diamond cubic silicon, point defect Tc$_{\mathrm{Si}}$, charge +1, spin 1, about Td symmetry, nucleus: Tc with 4 Si at 2.41 to 2.42 Å, part of the defect and with the most spin by DD-PBE0 on HSE06 geometries (remark: not checked against measurements; not fully relaxed) -> quadrupole coupling eQVzz/h of ⁹⁹Tc 0.00 MHz
the reaction cyclo[CCHCH(O)CHCHCH]* → cyclo[CCCH(O)CHCHCH]* + H* on Mo(110) by harmonic transition-state theory on optB88-vdW//rev-vdW-DF2 (remark: the same calculation in rev-vdW-DF2 missed its lab check on barriers) -> log10 of the forward rate constant in s⁻¹ (200 °C) 2.1, log10 of the forward rate constant in s⁻¹ (300 °C) 4.1, log10 of the forward rate constant in s⁻¹ (400 °C) 5.5, log10 of the backward rate constant in s⁻¹ (300 °C, per site at unit coverages) 2.8
electron-impact ion-pair formation from gas-phase RuH(PF$_{3}$)$_{2}$ yielding RuH(PF$_{3}$)⁺ and PF$_{3}$⁻ by PBE0-D3(BJ)//ωB97X-D3(BJ) (remark: not checked against measurements) -> thermochemical threshold energy at 0 K 9.68 eV
Pd on Mo's site in free-standing monolayer 2H-MoTe2 by dielectric-dependent range-separated hybrid r²SCAN (remark: the defect holds the carrier little better than the perfect sheet does; such values missed their lab check) -> transition level above valence band (-1/-2) 1.85 eV, transition level below conduction band (-1/-2) 0.05 eV, transition level relative to the vacuum level (-1/-2) -3.55 eV
NiMg$_{2}$La (Cmcm, #63), r2SCAN-relaxed structure, a < c < b by r²SCAN + Boltzmann transport with a constant mean free path (remark: not checked against measurements) -> transverse orbital magnetoresistance Δρ/ρ (averaged over three axes, with field times mean free path at 100 T nm) 3.4 %, transverse orbital magnetoresistance Δρ/ρ (averaged over three axes, with field times mean free path at 1000 T nm) 83 %, longitudinal orbital magnetoresistance Δρ/ρ (averaged over three axes, with field times mean free path at 100 T nm) 1.8 %, longitudinal orbital magnetoresistance Δρ/ρ (averaged over three axes, with field times mean free path at 1000 T nm) 32 %
HfO2/SiO2 on Si(110), Si dangling bond (backed by three Si, a centre of the Pb family) near the interface, 0.9 Å into the Si from interface 4, the lower (110) face of Si against SiO2 by TASK (remark: one site in one model; shallow levels aren't counted) -> stable charge with the Fermi level at the VBM of Si 0.00 e, stable charge with the Fermi level at the CBM of Si -1 e
clean ruthenium (0001) surface, reaction HfCl4 → HfCl3* + Cl* at a full inhibitor layer of aniline (bound by aniline → C6H6N* + ½ H2; 1.9 per nm²), supercell area of 1.57 nm² by r²SCAN+rVV10 -> Bader charge of the reacting Hf atom at the transition state 2.18 e, Bader charge of the reacting Cl atom at the transition state -0.59 e
hydroxylated m-ZrO$_{2}$(-111) slab carrying 4.5 bridging OH per nm², full inhibitor layer of 3-hexyne (bound by hexyne + H* → C6H11*), A = 1.33 nm², θ = 3.0 molecules nm⁻² by HSE06-D3(BJ)//r²SCAN+rVV10 (remark: r2SCAN+rVV10 missed its lab check on layers' densities and losses; sensitive to the site; this layer may not form) -> mean reaction energy per molecule -2.07 eV, reaction energy of putting back the most weakly held molecule -2.08 eV
Bi-substituted 4H-SiC (P63mc, 6.25% of C atoms replaced, dopant density 3.0×10²¹ cm⁻³), uncharged dopants in a regular array, each on a hexagonal site next to 4 silicon atoms, r2SCAN lattice as before doping, 3m symmetry at the dopant, SOC ignored by LAK on r²SCAN geometries (remark: not checked against measurements; another form is close in energy, and other methods may prefer it; the valence band edge is ill-defined) -> calculated mean energy of the third-lowest minority-spin impurity band in the gap (above the valence band edge) 2.03 eV, calculated bottom of the third-lowest minority-spin impurity band in the gap (above the valence band edge) 1.80 eV, calculated top of the third-lowest minority-spin impurity band in the gap (above the valence band edge) 2.54 eV, filling of the third-lowest minority-spin impurity band in the gap 28 %, share on Bi of the third-lowest minority-spin impurity band in the gap 33 %, share on Bi's neighbors of the third-lowest minority-spin impurity band in the gap 23 %
reaction 1/2 [Ta(CH3O)5]2(g) + 5 Al(C2H5)3(g) → Ta(s) + 5 Al(C2H5)2(CH3O)(g) + 5/2 C2H4(g) + 5/2 C2H6(g) by RPBE//rev-vdW-DF2 (remark: this method missed its lab check, putting depositions too far uphill) -> electronic reaction energy -0.44 eV, reaction free energy with each gas at 1 bar (200 °C) -3.82 eV, reaction free energy with each gas at 1 bar (300 °C) -4.50 eV, reaction free energy with each gas at 1 bar (400 °C) -5.15 eV
MgO (magnesium oxide) (Fm-3m, #225), cleavage along the (210) plane, cut between atomic planes 0.94 Å apart, with Mg and O outermost on both sides, reconstructed in a cell of 4.20 × 9.38 Å by r²SCAN+rVV10 on r²SCAN geometries (remark: not checked against measurements) -> relaxed work of separation (both faces together, for the lowest structure found in r2SCAN) 3.66 J/m²
a-TiO$_{2}$ (4.1 OH/nm²) bearing O-MoCl$_{4}$* from O-H* + MoCl$_{5}$ → O-MoCl$_{4}$* + HCl, reaction MoCl4* + H2 → MoHCl3* + HCl, 10 Pa gas pressure, 1.46 nm² cell by transition-state theory on r²SCAN+rVV10 (remark: not checked against measurements; one patch of a glass that a learned potential made) -> log10 of the rate constant of desorption of the gaseous product in s⁻¹ (250 °C) 10.5, log10 of the reaction probability per collision (250 °C) -14.6
amorphous InGaZnO4 of low density (5.24 g/cm³), O atom (bonded to 1 In, 1 Ga and 1 Zn at 1.79 to 2.06 Å), defect-free, quenched sample 5 by LAK on r²SCAN geometries (remark: such values missed their lab check; a learned potential made the glass; the sign means little, as η is near 1) -> quadrupole coupling C_Q of ¹⁷O -3.70 MHz
bare RuAl(110), C atom (in CO; bonded to O, and to 2 Ru of the surface) of reacted W(CO)6 (split into C4O4W (on Al and Ru) and 2 × CO (on Ru)), coverage 1.00 per nm² by PBEsol ΔSCF on r²SCAN+rVV10 geometries (remark: its lab check passed, but had no case like this; other products may be lower) -> core-level C 1s binding energy (from the Fermi level, calibrated to one measured line) 285.83 eV
water-induced Si–Sn bond scission in aqueous SiF$_{3}$-SnH$_{3}$ (a molecular model of SiGeSn), +3 explicit H2O, pure H2O, associative by ωB97M-V/SMD//B3LYP-D4 (remark: this method missed its lab check; in ωB97M-V/SMD it lies below a neighboring minimum, so is no barrier from that side) -> Gibbs energy of the second transition state relative to the separated reactants (H transfer, 25 °C) 16.2 kJ/mol
α-cristobalite SiO$_{2}$(101) with 4.9 F atoms per nm², ligand transfer F* + SiCl(CH3)3 → Cl* + SiF(CH3)3, which hands Cl to a top Si atom (originally bonded to 3 O and 1 F), cell area 1.63 nm² by HSE06-D3(BJ)//r²SCAN+rVV10 (remark: not checked against measurements) -> adsorption energy before reaction (negative if bound) -0.48 eV, reaction energy (from the separated reactants to the separated products) 0.12 eV, reaction energy (from the separated reactants to the adsorbed products, before desorption) -0.23 eV, desorption energy of the gaseous product 0.35 eV
amorphous In-Ga-Zn-O (In:Ga:Zn = 1:3:6), Ga atom (with a share of the trapped electrons; neighbours O at 1.88, 1.88 and 1.91 Å; nearest metal Ga at 2.53 Å; 1.62 Å from the defect) at an O vacancy (charge 0; the missing O was bonded to 1 In, 2 Ga and 1 Zn; nearest metals Ga at 1.6 Å, Ga at 1.7 Å, Zn at 1.8 Å, In at 2.8 Å and Ga at 3.2 Å) by r²SCAN ΔSCF (remark: not checked against measurements; a learned potential made the glass) -> core-level Ga 2p binding-energy shift (relative to its element's mean in the defect-free film) 0.10 eV
yttrium-doped wurtzite Zn$_{0.67}$Mg$_{0.33}$O (4.17% of the cation sites) with 2.08% compensating cation vacancies, fully relaxed Zn$_{29}$Mg$_{16}$Y$_{2}$O$_{48}$ supercell, one special quasi-random structure by DFT-PBEsol (remark: not checked against measurements) -> longitudinal sound speed along c at open circuit 6.33 km/s
gaseous TiHCl2⁺, singlet, cation of: dichlorohydridotitanium by ωB97X-D3(BJ) (remark: a ground state's spin is unsure) -> zero-point energy 0.256 eV
gas-phase dissociative ionization e⁻ + Ta(NEtMe)3 → Ta(NEtMe)2 + NEtMe⁺ (rearranged) + 2 e⁻ by ωB97M-V//ωB97X-D3(BJ) (remark: not checked against measurements) -> thermochemical threshold energy at 0 K 8.81 eV
amorphous In-Ga-Zn-O (In:Ga:Zn = 1:3:2), O atom (bonded to 3 Ga and 1 Zn; 3.16 Å from the defect) at an O vacancy (charge +2; the missing O was bonded to 3 Ga; nearest metals Ga at 1.9 Å, Ga at 1.9 Å, Ga at 2.4 Å, Zn at 2.7 Å and Zn at 3.1 Å) by HSE06 on r²SCAN geometries (remark: such values missed their lab check; a learned potential made the glass) -> quadrupole coupling C_Q of ¹⁷O 1.20 MHz
bare Ag(111) substrate, ordered monolayer of the thiol C4H10S (R-SH → RS* + ½ H2, R = butyl), coverage 4.63 molecules nm⁻², 1 per surface cell by optB88-vdW on rev-vdW-DF2 geometries (remark: this kind of calculation missed its lab check; without the metal adatoms that real thiolates bind; such changes were mostly too negative; noisy by about 0.05 eV) -> change in work function on coating -0.52 eV
NiSi (nickel monosilicide) (Pnma, #62), free-standing wire, 0.8 nm across and running along [010],, modeled as a periodic Ni$_{7}$Si$_{7}$ cell of 14 atoms by DFT (r2SCAN) (remark: this method missed its lab check on elements' work functions; partly reconstructed from the ideal cut; magnetic here, unlike the bulk, perhaps spuriously) -> work function 4.56 eV
regular C-C bond with added H near the interface of SiO2 on the polar faces of 4H-SiC (model 4), at a depth of 1.1 Å in 4H-SiC, measured from interface 1 between its Si face (0001) and SiO$_{2}$ by hybrid DFT (HSE06) (remark: one site in one model; the passivant doesn't stay bonded at the defect; not checked against measurements) -> binding energy (positive if bound) relative to a free H atom (Fermi level at mid-gap of 4H-SiC) 1.55 eV